Q: What does HSE06 ΔSCF on r²SCAN+rVV10 geometries give for a surface O atom (bonded to 2 H and Al; donating 2 H bonds to O; level with the adsorbate-free surface's top heavy atom) beside reacted H2S (split into SH (on Al) and H (on O)) on hydroxyl-terminated alpha-Al2O3(1-102) with 4.1 terminal and 4.1 bridging OH groups per square nanometer (coverage 0.82 per nm²) (remark: its lab check passed, but had no case like this; other products may be lower)?
A: The binding energy Eb of the oxygen 1s level with respect to the vacuum level of the surface without adsorbates (calibrated to one measured line) is 538.03 eV and the O 1s binding energy shift relative to the substrate peak is 2.27 eV.

Q: What does PBEsol on r²SCAN geometries give for antimony diffusion by exchange with a vacancy in NiAl (Pm-3m) (on Al's site, paired with a vacancy of Al) (remark: the same calculation in r2SCAN missed its lab check; an upper bound)?
A: The Q at fixed vacancy concentration is 1.61 eV.

Task: estimate the r²SCAN+rVV10 result for AlN with dual cation substitution by Zn (8.33%) and Zr (8.33%) in the layered-hexagonal (h-BN-type) phase, layers held planar (clamped to the wurtzite phase's (0001) plane at -2% biaxial strain, one quasi-random Al40Zn4Zr4N48 cell) (remark: not checked against measurements).
Answer: relative energy with respect to the wurtzite film 504.0 meV per formula unit

Q: What does harmonic transition-state theory on RPBE//rev-vdW-DF2 give for the MoO(NH2)Cl3(a) + H(a) → MoO(NH2)Cl2(a) + HCl(a) step on a β-Mo2N(001) slab with both Mo and N in the terminating layer (remark: a much lower path may exist; the path's real top is probably higher; only an estimate, as no saddle converged)?
A: The log10(kf/s⁻¹) at 200 °C, per site at unit coverages is -38.6, the log10(kf/s⁻¹) at 300 °C, per site at unit coverages is -29.5, the log10(kf/s⁻¹) at 400 °C, per site at unit coverages is -23.1 and the log10 of the reverse rate constant in s⁻¹ at 300 °C, per site at unit coverages is -20.2.

Task: estimate the PBEsol on r²SCAN geometries result for potassium diffusion by exchange with a vacancy in WC (P-6m2) (on W's site, paired with a vacancy of W, rich limits set by the pure elements or spontaneous vacancies, ignoring other compounds) (remark: the same calculation in r2SCAN missed its lab check; may not be converged with the cell's size; diffusion in real samples may be far faster).
Answer: W-rich activation energy for diffusion via equilibrium vacancies 8.78 eV and C-rich activation energy for diffusion via equilibrium vacancies 8.29 eV

Q: What does HSE give for a V_O carrying 2 extra H atoms near the Si4O5N2/Si(001) heterointerface (0.3 Å into the amorphous Si4O5N2 from interface 1) (remark: one site in one model; its depth differs with its charge; this method missed its lab check)?
A: The isotropic Si-29 hyperfine coupling constant of the atom with the largest spin density, charge state +1 is -236.4 MHz.

Q: What does r²SCAN-D4/SMD//B3LYP-D4 give for the reaction of SiH2F(SiH3) with H2O2 in water to give H2O and SiHF(OH)(SiH3) (undissociated molecules at 1 mol/L in pure water, no explicit solvent) (remark: checked against only a few measurements)?
A: The Gibbs free energy of reaction at 25 °C is -435.6 kJ mol⁻¹.

Q: What does ωB97M-V/SMD//B3LYP-D4 give for In–P bond oxidation in In(OH)2(H2O)-PH2 (InP cluster model) by aqueous H2O2 (4 further explicit waters, etchant at 1 mol/L, an alternative to the lowest path found, multistep oxidation) (remark: this method missed its lab check; probably too high, as this functional overestimates saddles with a long O-O bond; the metal has fewer neighbors than in many solids, so may react far more easily than its film; the metal may hold too few waters; ωB97M-V's barriers on metals are below measured ones)?
A: The overall free-energy barrier ΔG‡ (25 °C, largest climb from the reactants or any earlier minimum) is 120.9 kJ mol⁻¹.

Q: What does r²SCAN+rVV10 with HSE06 band edges give for a bismuth-for-sulfur substitution (Bi_S) in ordered GeSe0.25S0.75 (P-1) (an ordered alloy, on the 2i site with 3 Ge neighbours at a mean 2.43 Å, with the pure elements as reservoirs) (remark: not checked against measurements)?
A: The defect formation energy E^f for a mid-gap Fermi level is 1.97 eV and the favoured charge state with the Fermi energy at the middle of the band gap is -1 e.

Task: estimate the harmonic transition-state theory on RPBE//rev-vdW-DF2 result for the reaction AlH3(N(CH3)3)* → AlH2(N(CH3)3)* + H* on Al-terminated RuAl(100) precovered with 3.1 (Cp) per nm² (1.61 nm² cell) (remark: may be too fast, as any rise to the separated fragments isn't counted).
Answer: base-10 logarithm of the reaction probability per incident gas molecule at 300 °C, if not blocked by the layer -17.1

Task: estimate the PBEsol ΔSCF on r²SCAN+rVV10 geometries result for a surface W atom (bonded to 10 W, and to N of the adsorbate; 0.1 Å above the adsorbate-free surface's top heavy atom; one of 2 alike) beside the adsorbed product of the step NH3 → NH2* + H* (NH3 dissociates at a bond to H) on bare W(110) (coverage 0.88 per nm²) (remark: its lab check passed, but had no case like this; the product may have lower forms).
Answer: W 4f7/2 core-level binding energy relative to EF (calibrated against one experimental peak) 31.31 eV and W 4f7/2 binding energy shift relative to the substrate peak -0.08 eV

Task: estimate the r²SCAN ΔSCF on r²SCAN+rVV10 geometries result for a surface Al atom (bonded to 5 Al, and to O and N of the adsorbate; 0.4 Å above the adsorbate-free surface's top heavy atom) beside intact adsorbed N2O on clean (111) surface of aluminum (coverage 0.91 per nm²) (remark: its lab check passed, but had no case like this; at best metastable, as a reacted form is lower).
Answer: Al 2p3/2 core-level binding energy relative to EF (calibrated against one experimental peak) 73.16 eV, Al 2p3/2 binding energy shift relative to the substrate peak 0.51 eV, Al 2p3/2 CLS in the initial-state approximation, relative to the substrate peak 0.33 eV and final-state term of ΔEB(Al 2p3/2) relative to the substrate peak 0.18 eV

Task: estimate the GGA-PBEsol result for the 8-formula-unit BaTiO3 perovskite supercell with 1 Na substituted for Ba and 1 F for O (lowest arrangement found, stress-free, space group P1, pseudocubic axes a ≤ b ≤ c) (remark: the same calculation in PBEsol on the r2SCAN+rVV10 structure missed its lab check; functionals give different space groups).
Answer: optical dielectric constant along the a axis 6.16, electronic dielectric constant ε∞ along b 5.84 and high-frequency dielectric constant along c 5.46

Task: estimate the r²SCAN+rVV10 result for the reaction C2H5* + H* → C2H6(g) (recombinative desorption) at two top atoms that face each other across a trough (Ga-C2H5 and As-H) on otherwise uncovered (110) surface of GaAs (1.35 nm² cell) (remark: not checked against measurements).
Answer: net reaction energy to the desorbed, separated products -0.55 eV, reaction energy ΔE before by-product desorption, products adsorbed -0.81 eV and desorption energy of the gaseous product 0.26 eV

Q: What does TASK give for a B_C substituent at a C dangling-bond site with three Si back-bonds near the Al2O3/4H-SiC(0001) interface (1.1 Å into the 4H-SiC from interface 2, the C face, (000-1), of 4H-SiC against Al2O3) (remark: one site in one model; one charge is only metastable; the same calculation in HSE06 missed its lab check)?
A: The defect level (+2/+1) above EV of 4H-SiC is -0.63 eV.

Q: What does r²SCAN+rVV10//rev-vdW-DF2 give for the reaction Ru(dmpd)2* + O* → Ru(CH3C(CH2)CHC(CH2)CH2)(dmpd)* + OH* on Ru(10-15) precovered with 5.9 O per nm² (1.69 nm² cell, dmpd: 2,4-dimethylpentadienyl) (remark: the same calculation in rev-vdW-DF2 missed its lab check on clean surfaces' barriers; the layer rearranges into a higher form than its reference, and a lower one may exist; the search may have missed a lower arrangement of the layer)?
A: The barrier height from the separately adsorbed reactants is 1.41 eV.